Calculated properties

We ran PET-MAD (a learned potential) on S hopping along Si³⁺-O-Si⁴⁺ at a Si(001)/SiO2 interface, model B (across 25: Si-O-Si 153°) at +7.5% strain and found that its energy change in the hop is 0.369 eV and its migration barrier is 0.63 eV.
When P hopping along O-Si⁴⁺-O at a Si(111)/SiO2 interface, model A (around 38: Si-O-Si 162° and 130°) is calculated with PET-MAD (a learned potential), the energy change in the hop is 0.395 eV and the migration barrier is 1.36 eV.
We ran PET-MAD (a learned potential) on O hopping along O-Si⁴⁺-O at a Si(001)/SiO2 interface, model B (around 21: Si-O-Si 150° and 141°) at -1.5% strain and found that its energy change in the hop is 0.00928 eV and its migration barrier is 0.285 eV.
We ran HSE06 (VASP, on relaxed structures) on B migration in the +1 charge state along the Si⁰-Si²⁺-O path at the Si(110)/SiO2 interface (model E, entry 21, Si-Si bond length 2.37 Å, Si-O-Si bond angle 134°) and found that its energy change in the hop is 0.729 eV and its migration barrier is 2.18 eV.
When S hopping along Ge(for Si⁰)-Si²⁺-S(for O) at a Si(111)/SiO2 interface, model C (entry 45: Si-Si 2.42 Å, Si-O-Si 139°) is calculated with PET-MAD (a learned potential), the energy change in the hop is 0.964 eV and the migration barrier is 2.06 eV.
We ran HSE06 on N moving between two O atoms bonded to the same Si⁴⁺ at the Si(111)/SiO2 interface (model A, around site 1, with Si–O–Si angles of 117° and 117°) and found that its energy change in the hop is 0.847 eV and its migration barrier is 3.39 eV.
When B hopping along Si⁰-Ge(for Si³⁺)-N(for O) at a Si(110)/SiO2 interface, model A (entry 1: Si-Si 2.33 Å, Si-O-Si 125°) is calculated with PET-MAD (a learned potential), the energy change in the hop is -2.74 eV and the migration barrier is 0.401 eV.
When the germanium jump along the Si²⁺–O–Si⁴⁺ bridge at a rough, -4.5% strained interface between Si(001) and SiO2 (across 15, Si–O–Si angle of 142°) is calculated with PET-MAD (a learned potential), the energy change in the hop is 0.763 eV and the migration barrier is 1.54 eV.
When Ga diffusion via the O-Sc-O path around site 1 in SiO2/Si(110) interface model C at a strain of +4.0% (Sc on a Si⁴⁺ site, Si-O-Si bond angles of 123° and 144°) is calculated with PET-MAD (a learned potential), the energy change in the hop is 0.382 eV and the migration barrier is 0.475 eV.
When Al migrating at the Si(001)–SiO2 boundary (path Si⁰→Si³⁺→O, model A, entry #5, r(Si–Si) = 2.33 Å, θ(Si–O–Si) = 131°) is calculated with PET-MAD (a learned potential), the energy change in the hop is -1.19 eV and the migration barrier is 0.0115 eV.
When the Na atom diffusing along Si⁰–Si²⁺–O at the interface of SiO2 with (001)-oriented Si (model A, entry no. 9, Si–Si length 2.36 Å, Si–O–Si angle 138°) is calculated with PET-MAD (a learned potential), the energy change in the hop is -2.50 eV and the migration barrier is 0.762 eV.
When Ga moving between two O atoms bonded to the same Si⁴⁺ at the Si(001)/SiO2 interface (model A, around site 20, with Si–O–Si angles of 144° and 132°) is calculated with PET-MAD (a learned potential), the energy change in the hop is -0.614 eV and the migration barrier is 0.112 eV.
When B hopping along Si²⁺-N(for O)-Si⁴⁺ at a Si(001)/SiO2 interface, model A (across 22: Si-O-Si 148°) at +5.0% strain is calculated with PET-MAD (a learned potential), the energy change in the hop is 0.097 eV and the migration barrier is 1.61 eV.
We ran r2SCAN (VASP, on a learned potential's structure, spin orbit: False) on Si hopping along Ge(for Si²⁺)-O-Si²⁺ at a Si(001)/SiO2 interface, model A (across 10: Si-O-Si 139°) and found that its energy change in the hop is 0.923 eV and its migration barrier is 1.98 eV.
We ran PET-MAD (a learned potential) on C hopping along Si³⁺-CH2(for O)-Si³⁺ at a Si(110)/SiO2 interface, model D (across 29: Si-O-Si 160°) at +5.0% strain and found that its energy change in the hop is 0.764 eV and its migration barrier is 0.764 eV.
When C hopping along O-Si⁴⁺-O at a Si(110)/SiO2 interface, model A (around 8: Si-O-Si 129° and 153°) at +4.0% strain is calculated with HSE06 (VASP, on a learned potential's structure), the energy change in the hop is -0.653 eV and the migration barrier is 1.97 eV.
We ran HSE06 (VASP, on relaxed structures) on a rough Si(001)/SiO2 interface at a strain of +4.4% with one B atom hopping along Si(3+)-O-Ga (substitutional Ga at the Si(4+) position, across #28, 163° Si-O-Si angle) and found that its energy change in the hop is -0.0416 eV and its migration barrier is 1.57 eV.
We ran PET-MAD (a learned potential) on around-type hop 1 of one O atom along O–Si⁴⁺–SiH2 at the Si(110)–SiO2 boundary (model D, O replaced by SiH2, 115° and 116° Si–O–Si angles) and found that its energy change in the hop is -5.90 eV and its migration barrier is 0 eV.
When Be hopping along O-Si⁴⁺-O in amorphous SiO2, model A (around 1: Si-O-Si 119° and 138°) is calculated with PET-MAD (a learned potential), the energy change in the hop is 0.0761 eV and the migration barrier is 1.19 eV.
When P hopping along Si⁰-Si³⁺-S(for O) at a Si(110)/SiO2 interface, model A (entry 43: Si-Si 2.37 Å, Si-O-Si 145°) at +5.0% strain is calculated with PET-MAD (a learned potential), the energy change in the hop is 1.29 eV and the migration barrier is 1.46 eV.
When Si diffusion along the Si⁰-Si³⁺-O path with its Si⁰ replaced by B at the SiO2/Si(001) interface (model A, entry 25, Si-Si bond length 2.34 Å, Si-O-Si bond angle 140°) is calculated with HSE06 (CP2K, on a learned potential's structure), the energy change in the hop is -0.815 eV and the migration barrier is 0.89 eV.
We ran PET-MAD (a learned potential) on the O diffusion hop along the Ge–CH2–Si⁴⁺ path with Ge on one Si⁴⁺ site and CH2 on the O site in a-SiO2 (model B, across 48, ∠Si–O–Si = 164°) at strain ε = -2.1% and found that its energy change in the hop is -0.633 eV and its migration barrier is 1.43 eV.
We ran PET-MAD (a learned potential) on Si diffusion at the SiO2/Si(001) interface via the O–Si⁴⁺–O path (model A, hop around site 31, ∠Si–O–Si = 161° and 148°) and found that its energy change in the hop is -0.648 eV and its migration barrier is 0.287 eV.
We ran PET-MAD (a learned potential) on Pb migration along Si²⁺–O–Si⁴⁺ at a rough Si(001)/SiO2 interface (across 15, Si–O–Si bond angle 142°) and found that its energy change in the hop is 0.797 eV and its migration barrier is 1.33 eV.